First-principles data

rev-vdW-DF2 run on (CH₃)₃CN on Si-terminated t-MoSi₂(112), A = 1.24 nm² (remark: not checked against measurements; the surface itself rearranges; a forced packing, past saturation) finished: average formation energy ΔE_form per adsorbed species at 4.8 adsorbates/nm², with gaseous CH₄, NH₃ and H₂ as references = 3.16 eV
r²SCAN+rVV10//rev-vdW-DF2 run on B adatom overlayer on Ni(111), A = 0.85 nm² (remark: not checked against measurements; the surface itself rearranges; at best metastable in rev-vdW-DF2; may be far too high, as forms that rebuild the surface were set aside; the thin slab's top layer has slid) finished: ΔEf per adsorbate at 11.8 nm^-2 vs. BH₃(g) and H₂(g), mean = -1.23 eV, ΔEf per adsorbate at 14.2 nm^-2 vs. BH₃(g) and H₂(g), mean = -1.18 eV
RPBE//rev-vdW-DF2 run on C5H5 adsorbed on W(110), A = 1.14 nm² (remark: not checked against measurements; a forced packing, past saturation) finished: ΔEf per adsorbate at 4.4 nm^-2 vs. CH₄(g) and H₂(g), mean = 6.68 eV
r²SCAN+rVV10//rev-vdW-DF2 run on adlayer of Cp on Si-terminated TiSi(210) (axes b < c < a), A = 1.95 nm² (remark: not checked against measurements) finished: ΔEf per adsorbate at 0.5 nm^-2 vs. CH₄(g) and H₂(g), mean = 5.38 eV, ΔEf per adsorbate at 1.0 nm^-2 vs. CH₄(g) and H₂(g), mean = 5.37 eV, ΔEf per adsorbate at 1.5 nm^-2 vs. CH₄(g) and H₂(g), mean = 5.40 eV, ΔEf per adsorbate at 2.1 nm^-2 vs. CH₄(g) and H₂(g), mean = 5.42 eV, ΔEf per adsorbate at 2.6 nm^-2 vs. CH₄(g) and H₂(g), mean = 5.54 eV
RPBE//rev-vdW-DF2 run on CN adlayer on the Si-terminated TaSi₂ (101̄2) facet, A = 1.53 nm² (remark: not checked against measurements; the surface itself rearranges) finished: average formation energy ΔE_form per adsorbed species at 5.2 adsorbates/nm², with gaseous CH₄, NH₃ and H₂ as references = 2.71 eV
optB88-vdW//rev-vdW-DF2 run on adlayer of dmap on Al/Ni-terminated NiAl(110), 1.64 nm² cell, dmap: 1-dimethylamino-2-propoxide (remark: not checked against measurements) finished: mean energy of formation per adspecies at a surface density of 0.6 nm⁻², relative to CH₄, H₂O, NH₃ and H₂ gases = 2.67 eV, mean energy of formation per adspecies at a surface density of 1.2 nm⁻², relative to CH₄, H₂O, NH₃ and H₂ gases = 2.85 eV, mean energy of formation per adspecies at a surface density of 1.8 nm⁻², relative to CH₄, H₂O, NH₃ and H₂ gases = 2.86 eV, mean energy of formation per adspecies at a surface density of 2.4 nm⁻², relative to CH₄, H₂O, NH₃ and H₂ gases = 3.05 eV, mean energy of formation per adspecies at a surface density of 3.0 nm⁻², relative to CH₄, H₂O, NH₃ and H₂ gases = 3.19 eV, mean energy of formation per adspecies at a surface density of 4.3 nm⁻², relative to CH₄, H₂O, NH₃ and H₂ gases = 3.43 eV
r²SCAN+rVV10//rev-vdW-DF2 run on iridium (211) surface with adsorbed CH₃O, A = 1.09 nm² finished: average formation energy ΔE_form per adsorbed species at 9.1 adsorbates/nm², with gaseous CH₄, H₂O and H₂ as references = 0.94 eV, average formation energy ΔE_form per adsorbed species at 11.0 adsorbates/nm², with gaseous CH₄, H₂O and H₂ as references = 1.30 eV
RPBE//rev-vdW-DF2 run on an adlayer of CHC on Rh(111), 1.01 nm² cell finished: ΔEf per adsorbate at 1.0 nm^-2 vs. CH₄(g) and H₂(g), mean = 3.20 eV, ΔEf per adsorbate at 2.0 nm^-2 vs. CH₄(g) and H₂(g), mean = 3.23 eV, ΔEf per adsorbate at 3.0 nm^-2 vs. CH₄(g) and H₂(g), mean = 3.25 eV